{"formula": "Na₂EuIO₆", "sg": "P2₁/c", "case": "Eu-151 Moessbauer spectrometry", "xc": "r2SCAN meta-GGA", "δ(Eu) relative to EuF₃ [mm/s]": 1.7}
{"formula": "AgAuIn", "sg": "I4mm", "xc": "r2SCAN meta-GGA", "bare Drude plasma energy [eV]": 8.16, "minimum unscreened plasma energy over polarizations [eV]": 7.83, "lowest volume plasmon energy Ep [eV]": 9.69, "localized surface plasmon resonance quality factor −ε1/ε2 at 633 nm": 1.7, "solar energy absorption of an opaque layer [%]": 21, "T_vis of a 10 nm film [%]": 30}
{"formula": "Gd(SH)S", "sg": "P2₁/m", "case": "Gd-155 Moessbauer spectrometry", "xc": "r2SCAN meta-GGA", "Gd Mössbauer isomer shift with respect to a source in SmPd₃ [mm/s]": 0.55, "eQV_zz(Gd) [mm/s]": -1.19, "Vzz(Gd) [×10²¹ V/m²]": -2.71, "gadolinium electric field gradient (EFG) asymmetry parameter": 0.12}
{"formula": "Sc₂AuAl", "sg": "P4/mmm", "xc": "r2SCAN meta-GGA", "ratio of absorption cross-section to particle volume for a small sphere suspended in water at wavelengths of 400 to 700 nm [μm²/μm³]": 20, "ratio of absorption cross-section to particle volume for a small sphere suspended in water at wavelengths of 700 to 1350 nm [μm²/μm³]": 5.7}
{"formula": "Ca₂MgN", "sg": "R3̄m", "xc": "r2SCAN meta-GGA", "ε2 at 0.5 eV excluding the intraband (Drude) term": 2.6, "ε2 at 0.75 eV excluding the intraband (Drude) term": 0.85, "ε2 at 1 eV excluding the intraband (Drude) term": 1.1, "ε2 at 1.25 eV excluding the intraband (Drude) term": 1.1, "ε2 at 1.5 eV excluding the intraband (Drude) term": 1.9, "ε2 at 2 eV excluding the intraband (Drude) term": 8.4}
{"formula": "C₉H₁₃NO₄", "sg": "Cc", "xc": "r2SCAN+rVV10", "average C Bader charge [e]": 0.32, "average H Bader charge [e]": 0.25, "average O Bader charge [e]": -1.26, "average N Bader charge [e]": -1.17}
{"formula": "ZrRh₆Zn₅", "sg": "Cmmm", "xc": "r2SCAN meta-GGA", "ΔEf [eV atom⁻¹]": -0.6}
{"formula": "RhGeSe", "sg": "P2₁", "xc": "r2SCAN meta-GGA", "valence-band hole effective mass at an angle of 10° to the reciprocal axis a* [m₀]": 0.31, "hole effective mass along the b axis [m₀]": 0.85, "effective hole mass along a direction tilted 10° from the c axis [m₀]": 1.3}
{"formula": "ScPd₉Al₂", "sg": "P4/mmm", "xc": "r2SCAN meta-GGA", "reflectivity (450 nm) [%]": 64, "reflectivity (550 nm) [%]": 60, "reflectivity (633 nm) [%]": 56, "reflectivity (650 nm) [%]": 56}
{"formula": "La₃IrAu", "sg": "Cmcm", "xc": "r2SCAN meta-GGA", "ρλ along the worst axis [×10⁻¹⁶ Ω m²]": 28.5}
{"formula": "Ba₂GeBr₆", "sg": "P2₁/c", "xc": "r2SCAN+rVV10", "b-axis electron effective mass [m₀]": 0.80, "electron mass 6° off the ab-plane normal [m₀]": 1.1, "electron m* at 6° relative to the a axis [m₀]": 2.7}
{"formula": "Ba₂GaAsP", "sg": "Pmmn", "xc": "r2SCAN+rVV10", "magnitude of CQ(Ga) [MHz]": 25.9, "Ga NQR frequency ν_NQR (highest line) [MHz]": 14.8, "Vzz(As) [×10²¹ V/m²]": 14.5, "arsenic electric field gradient (EFG) asymmetry parameter": 0.75, "magnitude of CQ(As) [MHz]": 109, "As NQR frequency ν_NQR (highest line) [MHz]": 59.5}